DFT results

Q: What does r2SCAN+rVV10 give for a shorted capacitor of tetragonal (P4mm) KNbO3 (001) between Ru-ended RuAl(001) electrodes (17 cation planes thick, ending in KO, CsCl-type RuAl strained to fit the film, abrupt single-domain model, at the interface that the polarization points toward) (remark: not checked against measurements; the electrode is strained by up to 5.8%)?
A: The density of atomic contacts across the interface between film-side O and electrode-side Ru is 6.3 per nm², the d_min(O_film–Ru_electrode) is 2.12 Å, the mean contact distance between the film's oxygen and the electrode's ruthenium atoms is 2.12 Å, the density of atomic contacts across the interface between film-side K and electrode-side Ru is 31.7 per nm², the d_min(K_film–Ru_electrode) is 2.66 Å and the mean contact distance between the film's potassium and the electrode's ruthenium atoms is 3.45 Å.

Task: estimate the r2SCAN+rVV10 result for tetragonal-phase (P4mm) BaTiO₃(001) with RuO₂-terminated SrRuO₃(001) top and bottom contacts shorted together (17 cation planes thick, ending in BaO, at -1% biaxial strain, cubic perovskite SrRuO3 strained to fit the film, abrupt single-domain model, at the interface that the polarization points away from) (remark: not checked against measurements).
Answer: density of atomic contacts across the interface between film-side O and electrode-side Ru 6.5 per nm², d_min(O_film–Ru_electrode) 1.98 Å, mean contact distance between the film's oxygen and the electrode's ruthenium atoms 1.98 Å, density of atomic contacts across the interface between film-side Ba and electrode-side O 26.0 per nm², d_min(Ba_film–O_electrode) 2.90 Å and mean contact distance between the film's barium and the electrode's oxygen atoms 2.90 Å

Q: What does r2SCAN+rVV10 give for a ferroelectric o-phase (Pca21) Hf₀.₅Zr₀.₅O₂ (111) layer between two grounded Ru (0001) contacts (6 cation planes thick, ordered alloy, hcp Ru strained to fit the film, abrupt single-domain model, polarization counted from cubic fluorite, with 1/2 N added for each outermost cation at its top interface, polarized away from the top interface, at the interface that the polarization points toward) (remark: not checked against measurements)?
A: The density of atomic contacts across the interface between film-side O and electrode-side Ru is 6.6 per nm², the d_min(O_film–Ru_electrode) is 2.05 Å, the mean contact distance between the film's oxygen and the electrode's ruthenium atoms is 2.09 Å, the density of atomic contacts across the interface between film-side Zr and electrode-side Ru is 17.7 per nm², the d_min(Zr_film–Ru_electrode) is 2.96 Å and the mean contact distance between the film's zirconium and the electrode's ruthenium atoms is 3.41 Å.